## orthorhombic BaYCuS3 (barium yttrium copper sulfide) [Cmcm]
DFT-PBEsol results
lowest zone-centre optic mode frequency (negative when imaginary): 61.53 cm-1

## tetragonal K2HgSiS4 [I-42m]
PET-OMat-S (machine-learned potential) results
lowest zone-centre optic mode frequency (negative when imaginary): 15.08 cm-1

## Zr6Ti4MgAg [I4/mmm]
DFT-PBEsol results
lowest zone-centre optic mode frequency (negative when imaginary): 68.68 cm-1

## rhombohedral Ti2GaN (titanium gallium nitride) [R-3m]
DFT-r2SCAN results
lowest zone-centre optic mode frequency (negative when imaginary): 133.8 cm-1
phonon resistivity ρph perpendicular to c at T = 300 K: 23.32 uOhm cm
c-axis ρe-ph at 300 K: 24.98 uOhm cm
electron-phonon coupling constant λ: 0.318
electron mean free path at 300 K: 7.451 nm

## tetragonal Sc2HfZn intermetallic [P4/mmm]
DFT-HSE06 results
lowest zone-centre optic mode frequency (negative when imaginary): 106.4 cm-1

## rhombohedral FeAsF6 [R-3]
DFT-r2SCAN results
remark: not the ground state
lowest zone-centre optic mode frequency (negative when imaginary): -100.8 cm-1

## tetragonal V3Mn2Fe intermetallic [P4/mmm]
DFT-PBEsol results
lowest zone-centre optic mode frequency (negative when imaginary): 128.2 cm-1

## tetragonal CaBeSe2 (calcium beryllium selenide) [I-42d]
DFT-PBEsol results
lowest zone-centre optic mode frequency (negative when imaginary): 51.46 cm-1
orientationally averaged electronic relative permittivity εr,∞: 6.573
n∞ (orientational average): 2.564
birefringence Δn (ne − no): -0.092

## hexagonal Y3RuAl3Sn2 intermetallic [P-62m]
DFT-PBEsol results
lowest zone-centre optic mode frequency (negative when imaginary): 111.2 cm-1
phonon resistivity ρph perpendicular to c at T = 300 K: 72.55 uOhm cm
c-axis ρe-ph at 300 K: 55.50 uOhm cm
electron-phonon coupling constant λ: 0.316
electron mean free path at 300 K: 5.546 nm

## hexagonal KAgF2 (potassium silver fluoride) [P6_3/mmc]
r2SCAN+D3(BJ) results
lowest zone-centre optic mode frequency (negative when imaginary): 40.22 cm-1
orientationally averaged electronic relative permittivity εr,∞: 2.571
n∞ (orientational average): 1.603
birefringence Δn (ne − no): -0.033

## L12 FePt3 [Pm-3m], -1.6% biaxial strain in the (001) plane
MEAM (force field) results
remark: not the ground state
lowest zone-centre optic mode frequency (negative when imaginary): 119.4 cm-1

## ScCu4Al [F-43m]
DFT-HSE06 results
lowest zone-centre optic mode frequency (negative when imaginary): 88.17 cm-1

## orthorhombic HgCd2Sn2Te5 (mercury cadmium tin telluride) [Imm2]
PET-OMAD-S (machine-learned potential) results
lowest zone-centre optic mode frequency (negative when imaginary): 26.74 cm-1

## hexagonal InPbSb (indium lead antimonide) [P6_3mc]
DFT-HSE06 results
lowest zone-centre optic mode frequency (negative when imaginary): 29.12 cm-1

## tetragonal SrAg2S2 (strontium silver sulfide) [I4_1/amd]
PET-OMAD-S (machine-learned potential) results
lowest zone-centre optic mode frequency (negative when imaginary): 18.80 cm-1

## orthorhombic Na2Pd3O4 (sodium palladium oxide) [Immm], +2% uniaxial strain along [001]
MACE-MPA-0 (machine-learned potential) results
lowest zone-centre optic mode frequency (negative when imaginary): 75.34 cm-1